Calculated properties

HSE run on monoclinic hafnium(IV) oxide, substitutional Ta on the Hf site adjacent to a N interstitial defect, charge +1, spin 1/2, about C1 symmetry, nucleus: Ta with 7 O at 2.00 to 2.27 Å and 1 N at 2.10 Å, part of the defect, 2.1 Å from the atom with the most spin (remark: this charge is never the stable one) finished: net spin on the atom (in its Voronoi cell) = -0.019 electrons, net s spin on the atom (in its PAW sphere) = -0.011 electrons, net d spin on the atom (in its PAW sphere) = -0.022 electrons
HSE run on 4H-carborundum (space group P63mc, No. 186), substitutional Ag on the Si site, 4H polytype, charge 0, spin 3/2, on the hexagonal site of Si, about C3v symmetry, nucleus: Si with 4 C at 1.85 to 1.89 Å, 3.13 Å from the atom with the most spin, mean of 3 alike finished: net spin on the atom (in its Voronoi cell) = 0.012 electrons, net s spin on the atom (in its PAW sphere) = -0.002 electrons, net p spin on the atom (in its PAW sphere) = -0.003 electrons, net d spin on the atom (in its PAW sphere) = 0.009 electrons
HSE run on c-elemental silicon, substitutional Au dopant adjacent to a Cr interstitial defect, charge -1, spin 2, about Cs symmetry, nucleus: Si with 4 Si at 2.36 Å, 6.08 Å from the atom with the most spin, mean of 2 alike (remark: sensitive to the k-mesh) finished: net spin on the atom (in its Voronoi cell) = -0.023 electrons, net s spin on the atom (in its PAW sphere) = -0.003 electrons, net p spin on the atom (in its PAW sphere) = -0.009 electrons, net d spin on the atom (in its PAW sphere) = -0.001 electrons
HSE run on monoclinic zirconium(IV) oxide, substitutional Cl on the O site adjacent to a H interstitial defect, charge +1, spin 1/2, on the O site with 3 Zr at a mean 2.09 Å, about C1 symmetry, nucleus: Zr with 6 O at 2.11 to 2.27 Å and 1 Cl at 2.44 Å, with the most spin (remark: this charge is never the stable one) finished: net spin on the atom (in its Voronoi cell) = 0.451 electrons, net s spin on the atom (in its PAW sphere) = 0.035 electrons, net p spin on the atom (in its PAW sphere) = -0.001 electrons, net d spin on the atom (in its PAW sphere) = 0.341 electrons, net f spin on the atom (in its PAW sphere) = 0.001 electrons
r2SCAN on HSE06 geometries run on A-type lanthanum sesquioxide, substitutional N on the O site adjacent to an O vacancy defect, charge 0, spin 1/2, on the O site with 6 La at a mean 2.73 Å and the O site with 4 La at a mean 2.39 Å, about Cs symmetry, nucleus: La with 6 O at 2.30 to 2.73 Å, with the most spin finished: net spin on the atom (in its Voronoi cell) = 0.133 electrons
PBEsol on HSE06 geometries run on zinc-blende indium monophosphide, substitutional B on the In site adjacent to a H interstitial defect, charge 0, spin 1/2, about C3v symmetry, nucleus: In with 4 P at 2.56 to 2.57 Å, 10.76 Å from the atom with the most spin, mean of 3 alike (remark: this charge is never the stable one) finished: net spin on the atom (in its Voronoi cell) = 0.002 electrons
PBEsol on HSE06 geometries run on hafnium zirconate (HfZrO4) (space group Pc, No. 7), substitutional Mn on the Hf site, polar orthorhombic phase, Hf and Zr in alternate (001) planes, charge +1, spin 2, about C1 symmetry, nucleus: Zr with 7 O at 2.02 to 2.33 Å, 3.28 Å from the atom with the most spin (remark: a state with opposed spins is lower; the ground state is unsure) finished: net spin on the atom (in its Voronoi cell) = 0.006 electrons